Sn₂Ge₂S₇Se (space group P3m1); HSE06 (remark: doubtful: the step to a band edge, which was taken from another method's bands, may not hold here); calculated band gap: 0.38 eV
(110) half-Heusler hafnium nickel tin surface (space group F-43m), t_film = 6.5 Å; PW91; work function: 4.06 eV
ordered Mg₀.₂₅Zn₀.₇₅O (space group Amm2); PW91; energy of mixing from ZnO and MgO in the P42/mnm structure: -4.965 meV/atom
hafnium oxide (HfO₂) (space group Pca2₁), (100) surface plane, t_film = 10.4 Å; rVV10; electron affinity: 3.29 eV [observed: HfO2 (phase not stated): electron affinity = 2.5 eV]
GaAl3As4 (space group P2/m), neutral Al-on-As antisite (next to 5 Al and 1 Ga), 32-atom cell; PBE; density of states within about 0.4 eV of the Fermi level: 0.324 states/eV per atom
ZrSnSSe₃ (space group Cm), atomically thin sheet, layer number N = 1; PBE+D3(BJ); mean distance to the nearest neighbour: 2.630 Å; height between the outermost atoms: 3.543 Å; lattice constant a: 3.762 Å; lattice constant b: 13.01 Å
Ge4Si3C (space group P3m1), (11-20) surface, 5.6 Å film; PBEsol; work function: 4.70 eV
ordered GaSe₀.₅S₀.₅ (space group P-6m2), neutral Se-site vacancy, 32-atom simulation cell; PBE+D3(BJ); mean outward shift of the defect site's first shell of neighbours: -0.250 Å; largest shift of a host atom: 0.261 Å
CSi7 (space group Amm2), neutral C vacancy, 32-atom cell; PBE; density of states within about 0.4 eV of the Fermi level: 0.210 states/eV per atom
scandium oxide (Sc₂O₃) (space group R-3c), (0001) surface plane, t_film = 9.4 Å; PBEsol; electron affinity: 3.93 eV
(100) AuAl surface (space group P2₁/m), t_film = 6.4 Å; PBE (remark: doubtful); density of states within about 0.2 eV of the Fermi level: 0.378 states/eV per atom
(010) ordered Mg₀.₄Zn₀.₆Te surface (space group R3m), t_film = 8.7 Å; PBEsol; mean distance to the nearest neighbour: 2.629 Å; distance between the film's outermost nuclei: 7.411 Å; shortest distance between two atoms: 2.559 Å